First-principles data

At the rev-vdW-DF2 level, Sn5Ge3O8 (Cm) shows a harmonic mean of the directional hole effective masses of 1.679 m₀.
According to GW (G0W0@PBE), CsCl-type cesium bromide (Pm$\bar{3}$m) has a calculated energy gap of 6.4 eV. When it is measured, the band gap is 7.3 eV (CsCl type, mostly low-temperature values).